Crystal & Space group & Functional & Result \\
\hline
BaSrPdGa & #160 & r²SCAN+rVV10 & Im ε$_{inter}$ at ħω = 3 eV 3.4; Im ε$_{inter}$ at ħω = 5 eV 2.7 \\
ZrAu$_{9}$ & #12 & DFT-r2SCAN & Im ε$_{inter}$ at ħω = 0.5 eV 63; Im ε$_{inter}$ at ħω = 0.75 eV 50; Im ε$_{inter}$ at ħω = 1 eV 47; Im ε$_{inter}$ at ħω = 1.25 eV 38; Im ε$_{inter}$ at ħω = 1.5 eV 31; Im ε$_{inter}$ at ħω = 2 eV 20 \\
Ca$_{2}$MgIr$_{3}$Ga$_{4}$ & #115 & DFT-r2SCAN & Im ε$_{inter}$ at ħω = 0.5 eV 101; Im ε$_{inter}$ at ħω = 0.75 eV 65; Im ε$_{inter}$ at ħω = 1 eV 44; Im ε$_{inter}$ at ħω = 1.25 eV 31; Im ε$_{inter}$ at ħω = 1.5 eV 24; Im ε$_{inter}$ at ħω = 2 eV 16 \\
SrIr$_{2}$In$_{5}$ & #71 & DFT-r2SCAN & Im ε$_{inter}$ at ħω = 3 eV 8.5; Im ε$_{inter}$ at ħω = 5 eV 6.2 \\
DyV6Sn6 & P6/mmm & DFT-r2SCAN & Im ε$_{inter}$ at ħω = 0.5 eV 76; Im ε$_{inter}$ at ħω = 0.75 eV 42; Im ε$_{inter}$ at ħω = 1 eV 41; Im ε$_{inter}$ at ħω = 1.25 eV 29; Im ε$_{inter}$ at ħω = 1.5 eV 22; Im ε$_{inter}$ at ħω = 2 eV 16 \\
HfIr2 & I41/amd & DFT-r2SCAN & Im ε$_{inter}$ at ħω = 0.5 eV 65; Im ε$_{inter}$ at ħω = 0.75 eV 29; Im ε$_{inter}$ at ħω = 1 eV 26; Im ε$_{inter}$ at ħω = 1.25 eV 23; Im ε$_{inter}$ at ħω = 1.5 eV 18; Im ε$_{inter}$ at ħω = 2 eV 27 \\
Ti$_{6}$CuSe$_{2}$ & #189 & DFT-r2SCAN & Im ε$_{inter}$ at ħω = 0.5 eV 61; Im ε$_{inter}$ at ħω = 0.75 eV 54; Im ε$_{inter}$ at ħω = 1 eV 44; Im ε$_{inter}$ at ħω = 1.25 eV 38; Im ε$_{inter}$ at ħω = 1.5 eV 28; Im ε$_{inter}$ at ħω = 2 eV 23 \\
La$_{5}$InS$_{4}$ & #87 & r²SCAN+rVV10 & Im ε$_{inter}$ at ħω = 0.5 eV 39; Im ε$_{inter}$ at ħω = 0.75 eV 19; Im ε$_{inter}$ at ħω = 1 eV 23; Im ε$_{inter}$ at ħω = 1.25 eV 18; Im ε$_{inter}$ at ħω = 1.5 eV 12; Im ε$_{inter}$ at ħω = 2 eV 6.9 \\
Pd$_{2}$PbBi & #8 & DFT-r2SCAN & Im ε$_{inter}$ at ħω = 3 eV 13; Im ε$_{inter}$ at ħω = 5 eV 7.2 \\
TlSc$_{3}$N$_{2}$ & #194 & DFT-r2SCAN & Im ε$_{inter}$ at ħω = 3 eV 5.6; Im ε$_{inter}$ at ħω = 5 eV 9.0 \\
V2Rh6Ir & C2/m & DFT-r2SCAN & Im ε$_{inter}$ at ħω = 3 eV 22; Im ε$_{inter}$ at ħω = 5 eV 5.5 \\
Zn4GaAl & Pmmm & DFT-r2SCAN & Im ε$_{inter}$ at ħω = 0.5 eV 184; Im ε$_{inter}$ at ħω = 0.75 eV 72; Im ε$_{inter}$ at ħω = 1 eV 30; Im ε$_{inter}$ at ħω = 1.25 eV 16; Im ε$_{inter}$ at ħω = 1.5 eV 11; Im ε$_{inter}$ at ħω = 2 eV 17 \\
Sr2Pd15Bi2 & R-3m & DFT-r2SCAN & Im ε$_{inter}$ at ħω = 0.5 eV 88; Im ε$_{inter}$ at ħω = 0.75 eV 75; Im ε$_{inter}$ at ħω = 1 eV 53; Im ε$_{inter}$ at ħω = 1.25 eV 36; Im ε$_{inter}$ at ħω = 1.5 eV 29; Im ε$_{inter}$ at ħω = 2 eV 21 \\
Ni$_{3}$IrGa$_{4}$ & #139 & DFT-r2SCAN & Im ε$_{inter}$ at ħω = 3 eV 11; Im ε$_{inter}$ at ħω = 5 eV 9.2 \\
LaRh$_{2}$Cu$_{3}$ & #191 & DFT-r2SCAN & Im ε$_{inter}$ at ħω = 0.5 eV 87; Im ε$_{inter}$ at ħω = 0.75 eV 37; Im ε$_{inter}$ at ħω = 1 eV 44; Im ε$_{inter}$ at ħω = 1.25 eV 44; Im ε$_{inter}$ at ħω = 1.5 eV 38; Im ε$_{inter}$ at ħω = 2 eV 20 \\
Nb$_{2}$W$_{5}$ & #166 & DFT-r2SCAN & Im ε$_{inter}$ at ħω = 3 eV 20; Im ε$_{inter}$ at ħω = 5 eV 24 \\
SrGaAl & P4/nmm & DFT-r2SCAN & Im ε$_{inter}$ at ħω = 0.5 eV 14; Im ε$_{inter}$ at ħω = 0.75 eV 11; Im ε$_{inter}$ at ħω = 1 eV 7.7; Im ε$_{inter}$ at ħω = 1.25 eV 15; Im ε$_{inter}$ at ħω = 1.5 eV 25; Im ε$_{inter}$ at ħω = 2 eV 32 \\
AgAu$_{4}$Zn$_{2}$Si & #166 & DFT-r2SCAN & Im ε$_{inter}$ at ħω = 3 eV 6.5; Im ε$_{inter}$ at ħω = 5 eV 4.5 \\
Ir2ZnSi & P4/mmm & DFT-r2SCAN & Im ε$_{inter}$ at ħω = 0.5 eV 36; Im ε$_{inter}$ at ħω = 0.75 eV 26; Im ε$_{inter}$ at ħω = 1 eV 19; Im ε$_{inter}$ at ħω = 1.25 eV 15; Im ε$_{inter}$ at ħω = 1.5 eV 13; Im ε$_{inter}$ at ħω = 2 eV 13 \\
Hf$_{3}$RhZn$_{2}$ & #123 & DFT-r2SCAN & Im ε$_{inter}$ at ħω = 0.5 eV 56; Im ε$_{inter}$ at ħω = 0.75 eV 39; Im ε$_{inter}$ at ħω = 1 eV 28; Im ε$_{inter}$ at ħω = 1.25 eV 25; Im ε$_{inter}$ at ħω = 1.5 eV 29; Im ε$_{inter}$ at ħω = 2 eV 25 \\
Mn$_{2}$Pd$_{6}$B & #123 & DFT-r2SCAN & Im ε$_{inter}$ at ħω = 3 eV 9.5; Im ε$_{inter}$ at ħω = 5 eV 5.8 \\
ScHf2N3 & P-3m1 & DFT-r2SCAN & Im ε$_{inter}$ at ħω = 3 eV 1.1; Im ε$_{inter}$ at ħω = 5 eV 4.6 \\
SrInSn$_{4}$ & #216 & DFT-r2SCAN & Im ε$_{inter}$ at ħω = 0.5 eV 225; Im ε$_{inter}$ at ħω = 0.75 eV 140; Im ε$_{inter}$ at ħω = 1 eV 66; Im ε$_{inter}$ at ħω = 1.25 eV 40; Im ε$_{inter}$ at ħω = 1.5 eV 34; Im ε$_{inter}$ at ħω = 2 eV 21 \\
FrZn$_{2}$F$_{6}$ & #162 & DFT-r2SCAN & Im ε$_{inter}$ at ħω = 0.5 eV 4.9; Im ε$_{inter}$ at ħω = 0.75 eV 0.10; Im ε$_{inter}$ at ħω = 1 eV 1.1; Im ε$_{inter}$ at ħω = 1.25 eV 3.4; Im ε$_{inter}$ at ħω = 1.5 eV 3.1; Im ε$_{inter}$ at ħω = 2 eV 1.6 \\